Relaxed structures from a DFT study of Mo(C6H6)2 adsorbed on bare Co(0001)

They can include metastable forms and reference structures, such as a clean host or a free molecule. Learned potentials proposed many of the starting structures, and made any amorphous part.

A slab (12 C, 64 Co, 12 H and 1 Mo atoms, net moment 115.3 μB), relaxed in r2SCAN+rVV10 with the first 32 atoms held:
89
Lattice="9.8533 0 0 -4.9267 8.5332 0 0 0 27" pbc="T T F"
Co 0 1.422 5
Co 2.463 1.422 5
Co 4.927 1.422 5
Co 7.39 1.422 5
Co -1.232 3.555 5
Co 1.232 3.555 5
Co 3.695 3.555 5
Co 6.158 3.555 5
Co -2.463 5.689 5
Co 0 5.689 5
Co 2.463 5.689 5
Co 4.927 5.689 5
Co -3.695 7.822 5
Co -1.232 7.822 5
Co 1.232 7.822 5
Co 3.695 7.822 5
Co 1.232 0.711 7.001
Co 3.695 0.711 7.001
Co 6.158 0.711 7.001
Co 8.622 0.711 7.001
Co 0 2.844 7.001
Co 2.463 2.844 7.001
Co 4.927 2.844 7.001
Co 7.39 2.844 7.001
Co -1.232 4.978 7.001
Co 1.232 4.978 7.001
Co 3.695 4.978 7.001
Co 6.158 4.978 7.001
Co -2.463 7.111 7.001
Co 0 7.111 7.001
Co 2.463 7.111 7.001
Co 4.927 7.111 7.001
Co 4.884 1.452 9.016
Co 1.174 3.564 9.036
Co 3.66 3.579 9.045
Co -2.497 5.704 9.038
Co 2.431 5.711 9.028
Co 4.888 5.709 9.037
Co -0.051 1.424 9.108
Co 2.415 1.433 9.052
Co 7.397 1.45 9.148
Co -1.278 3.569 9.084
Co 6.142 3.556 9.071
Co -0.042 5.729 9.058
Co -3.739 7.847 9.054
Co -1.255 7.844 9.057
Co 1.2 7.848 9.07
Co 3.65 7.867 9.099
Co 3.664 0.754 10.946
Co 2.45 2.878 10.942
Co 1.234 4.991 10.908
Co 6.119 5.004 10.948
Co -2.508 7.134 10.932
Co 1.219 0.713 11.036
Co 6.072 0.783 10.996
Co -0.018 2.869 11.026
Co 4.896 2.871 10.977
Co -1.259 5.012 10.978
Co 3.676 4.99 10.97
Co 2.445 7.088 11.009
Co 4.897 7.093 10.976
Co -0.038 7.151 11.053
Co 7.322 2.883 11.205
Co 8.587 0.627 11.271
C 0.099 1.53 12.797
H -0.882 6.725 12.836
C -1.108 3.668 12.86
H 1.057 1.012 13.015
C 0.162 2.974 12.953
H -1.113 4.752 13.044
Mo 1.745 8.45 13.136
C 7.528 2.973 13.25
H 1.04 3.432 13.396
H 1.216 5.419 13.397
C 8.786 0.854 13.466
C -0.118 7.136 13.517
H 6.722 3.608 13.61
H 3.671 0.423 13.849
C 7.719 1.704 13.949
C 1.024 6.365 13.884
H 9.141 0.068 14.132
C -0.382 8.386 14.139
C 1.909 6.836 14.866
H 7.561 1.77 15.023
C 5.443 0.324 15.1
H 2.793 6.266 15.122
H 5.293 1.297 15.549
C 1.652 8.08 15.469
H 2.364 8.486 16.176

A slab (12 C, 64 Co, 12 H and 1 Mo atoms, net moment 116.4 μB), relaxed in r2SCAN+rVV10 with the first 32 atoms held:
89
Lattice="9.8533 0 0 -4.9267 8.5332 0 0 0 27" pbc="T T F"
Co 0 1.422 5
Co 2.463 1.422 5
Co 4.927 1.422 5
Co 7.39 1.422 5
Co -1.232 3.555 5
Co 1.232 3.555 5
Co 3.695 3.555 5
Co 6.158 3.555 5
Co -2.463 5.689 5
Co 0 5.689 5
Co 2.463 5.689 5
Co 4.927 5.689 5
Co -3.695 7.822 5
Co -1.232 7.822 5
Co 1.232 7.822 5
Co 3.695 7.822 5
Co 1.232 0.711 7.001
Co 3.695 0.711 7.001
Co 6.158 0.711 7.001
Co 8.622 0.711 7.001
Co 0 2.844 7.001
Co 2.463 2.844 7.001
Co 4.927 2.844 7.001
Co 7.39 2.844 7.001
Co -1.232 4.978 7.001
Co 1.232 4.978 7.001
Co 3.695 4.978 7.001
Co 6.158 4.978 7.001
Co -2.463 7.111 7.001
Co 0 7.111 7.001
Co 2.463 7.111 7.001
Co 4.927 7.111 7.001
Co -0.032 1.446 9.038
Co 7.356 1.441 9.038
Co -1.264 3.569 9.049
Co 1.214 3.563 9.048
Co 3.661 3.589 9.045
Co -0.035 5.708 9.049
Co 2.436 5.71 9.042
Co 1.199 7.838 9.037
Co 2.445 1.43 9.105
Co 4.875 1.424 9.077
Co 6.111 3.579 9.056
Co -2.508 5.691 9.055
Co 4.903 5.74 9.058
Co -3.724 7.84 9.122
Co 3.685 7.836 9.083
Co -1.273 7.857 9.072
Co 2.42 7.137 10.947
Co 6.164 0.709 10.952
Co 8.582 0.739 10.967
Co 1.133 0.786 11.041
Co 4.881 2.805 10.959
Co -0.024 2.88 10.951
Co 2.456 2.874 11.026
Co 7.348 2.866 10.962
Co -1.245 4.979 10.962
Co 1.23 4.988 10.961
Co 3.697 5.034 10.952
Co 6.132 4.97 11.029
Co -2.43 7.091 11.016
Co -0.009 7.114 10.971
Co 3.637 0.672 11.2
Co 4.925 7.173 11.185
C 3.643 2.334 12.803
C 4.958 5.51 12.811
C 2.332 2.912 13.011
H 4.515 2.987 12.982
H 4.093 4.855 13
C 6.273 4.938 13.011
Mo -3.092 8.181 13.207
H 4.852 0.596 13.401
C 3.836 0.98 13.416
H 2.277 3.934 13.389
H 6.334 3.915 13.387
C 4.778 6.867 13.42
H 3.767 7.266 13.394
C 1.335 1.975 13.6
H 0.309 2.331 13.643
H -1.558 5.531 13.636
C -2.589 5.876 13.608
C 3.123 0.74 14.649
C 1.815 1.259 14.748
C 5.48 7.104 14.663
C -3.066 6.581 14.763
H 3.598 0.209 15.463
H 5.004 7.634 15.477
H 1.213 1.106 15.635
H -2.461 6.736 15.648

The free adsorbate (12 C, 12 H and 1 Mo atoms), relaxed in r2SCAN+rVV10:
25
pbc="F F F"
Mo 0.165 -0.791 0.423
C 1.194 1.368 1.127
C 0.656 2.442 0.42
C 0.716 2.511 -0.97
C 1.302 1.457 -1.669
C 1.859 0.361 -1.015
C 1.919 0.324 0.431
H 1.248 1.418 2.208
H 0.196 3.251 0.976
H 0.313 3.365 -1.498
H 1.347 1.492 -2.752
H 2.42 -0.369 -1.587
H 2.68 -0.271 0.948
C -1.024 -2.574 0.957
C -1.554 -1.45 1.656
C -1.88 -0.261 0.941
C -1.704 -0.199 -0.476
C -1.207 -1.343 -1.173
C -0.88 -2.534 -0.46
H -0.696 -3.445 1.508
H -1.604 -1.465 2.736
H -2.178 0.626 1.483
H -1.872 0.731 -1.004
H -0.995 -1.277 -2.231
H -0.422 -3.367 -0.977

A slab (12 C, 64 Co, 12 H and 1 Mo atoms, net moment 102.2 μB), relaxed in rev-vdW-DF2 with the first 32 atoms held:
89
Lattice="9.8918 0 0 -4.9459 8.5665 0 0 0 27.1053" pbc="T T F"
Co 0 1.428 5.019
Co 2.473 1.428 5.019
Co 4.946 1.428 5.019
Co 7.419 1.428 5.019
Co -1.237 3.569 5.019
Co 1.237 3.569 5.019
Co 3.709 3.569 5.019
Co 6.182 3.569 5.019
Co -2.473 5.711 5.019
Co 0 5.711 5.019
Co 2.473 5.711 5.019
Co 4.946 5.711 5.019
Co -3.709 7.853 5.019
Co -1.237 7.853 5.019
Co 1.237 7.853 5.019
Co 3.709 7.853 5.019
Co 1.237 0.714 7.028
Co 3.709 0.714 7.028
Co 6.182 0.714 7.028
Co 8.656 0.714 7.028
Co 0 2.855 7.028
Co 2.473 2.855 7.028
Co 4.946 2.855 7.028
Co 7.419 2.855 7.028
Co -1.237 4.997 7.028
Co 1.237 4.997 7.028
Co 3.709 4.997 7.028
Co 6.182 4.997 7.028
Co -2.473 7.139 7.028
Co 0 7.139 7.028
Co 2.473 7.139 7.028
Co 4.946 7.139 7.028
Co 4.932 1.427 9.025
Co 1.228 3.555 9.04
Co 2.475 5.707 9.033
Co 4.945 5.704 9.047
Co -0.013 1.412 9.087
Co 2.461 1.414 9.07
Co 7.457 1.426 9.121
Co 6.2 3.543 9.073
Co -1.241 3.557 9.06
Co 3.713 3.568 9.06
Co -2.471 5.705 9.051
Co -0.004 5.723 9.058
Co -3.712 7.852 9.064
Co -1.229 7.851 9.066
Co 1.232 7.854 9.096
Co 3.703 7.869 9.091
Co 1.269 4.999 10.939
Co 1.245 0.694 11.046
Co 3.72 0.73 10.996
Co 6.16 0.791 11.017
Co 0.025 2.87 10.997
Co 2.498 2.873 10.976
Co 4.942 2.864 11.005
Co -1.246 5.01 10.985
Co 3.717 4.995 10.998
Co 6.163 5.005 10.979
Co -2.487 7.141 10.969
Co 2.495 7.093 11.018
Co 4.951 7.097 10.998
Co 7.398 2.888 11.146
Co -0.009 7.16 11.076
Co 8.647 0.608 11.242
C 0.038 1.456 12.769
C -1.203 3.596 12.849
C 0.077 2.906 12.932
H -0.973 6.631 12.941
H 1.006 0.944 13.009
H -1.214 4.678 13.079
Mo 1.648 8.313 13.093
C 7.465 2.875 13.175
C 8.755 0.757 13.38
H 0.938 3.36 13.431
H 1.128 5.283 13.396
H 6.639 3.492 13.548
C -0.178 7.024 13.598
C 7.648 1.58 13.851
C 0.973 6.232 13.907
H 3.669 0.305 14.01
H 4.141 8.495 14.018
C -0.389 8.282 14.243
C 1.939 6.696 14.821
H 7.519 1.652 14.938
H 2.836 6.108 15.019
C 5.516 0.161 15.166
C 1.732 7.947 15.447
H 5.402 1.141 15.63
H 2.497 8.349 16.111

A slab (12 C, 64 Co, 12 H and 1 Mo atoms, net moment 104.7 μB), relaxed in vdW-DF2 with the first 32 atoms held:
89
Lattice="10.2031 0 0 -5.1016 8.8362 0 0 0 27.9585" pbc="T T F"
Co 0 1.472 5.178
Co 2.55 1.472 5.178
Co 5.102 1.472 5.178
Co 7.652 1.472 5.178
Co -1.276 3.681 5.178
Co 1.276 3.681 5.178
Co 3.826 3.681 5.178
Co 6.377 3.681 5.178
Co -2.55 5.891 5.178
Co 0 5.891 5.178
Co 2.55 5.891 5.178
Co 5.102 5.891 5.178
Co -3.826 8.1 5.178
Co -1.276 8.1 5.178
Co 1.276 8.1 5.178
Co 3.826 8.1 5.178
Co 1.276 0.736 7.249
Co 3.826 0.736 7.249
Co 6.377 0.736 7.249
Co 8.928 0.736 7.249
Co 0 2.945 7.249
Co 2.55 2.945 7.249
Co 5.102 2.945 7.249
Co 7.652 2.945 7.249
Co -1.276 5.155 7.249
Co 1.276 5.155 7.249
Co 3.826 5.155 7.249
Co 6.377 5.155 7.249
Co -2.55 7.363 7.249
Co 0 7.363 7.249
Co 2.55 7.363 7.249
Co 5.102 7.363 7.249
Co 5.094 1.462 9.339
Co 7.677 1.462 9.337
Co 0.022 5.876 9.338
Co 2.548 5.875 9.338
Co -1.269 8.111 9.341
Co 3.839 8.11 9.338
Co 0.012 1.469 9.368
Co 2.558 1.469 9.373
Co -1.268 3.679 9.354
Co 1.286 3.674 9.371
Co 3.836 3.678 9.358
Co 6.386 3.672 9.356
Co -2.538 5.888 9.355
Co 5.108 5.888 9.355
Co -3.817 8.094 9.356
Co 1.285 8.096 9.399
Co 1.283 0.731 11.361
Co 3.852 0.723 11.393
Co 8.912 0.721 11.384
Co 6.388 0.854 11.387
Co 0.005 2.944 11.358
Co 2.561 2.942 11.366
Co 5.103 2.954 11.359
Co 7.667 2.955 11.356
Co -1.276 5.141 11.355
Co 3.841 5.142 11.358
Co 1.284 5.17 11.387
Co 6.384 5.152 11.355
Co -0.089 7.3 11.381
Co 2.658 7.305 11.385
Co -2.556 7.359 11.357
Co 5.123 7.359 11.357
Mo 1.297 8.121 13.157
H -0.064 1.128 14.133
H -0.301 3.469 14.897
C 0.478 1.465 15.008
H -0.067 5.883 14.989
H -1.309 8.049 15.001
C 0.475 6.813 15.092
C -0.234 8.044 15.1
C 5.577 0.437 15.194
H 5.036 1.373 15.174
H 2.434 5.87 15.152
C 1.895 6.807 15.184
C 6.995 0.431 15.272
H 7.539 1.364 15.318
C 2.602 8.033 15.271
H 3.682 8.033 15.318
H -3.681 8.395 15.346
C 0.349 2.791 15.44
C 1.324 0.583 15.69
C 1.068 3.235 16.557
C 2.047 1.027 16.805
H 0.969 4.259 16.898
C 1.918 2.353 17.238
H 2.706 0.348 17.332
H 2.474 2.696 18.102
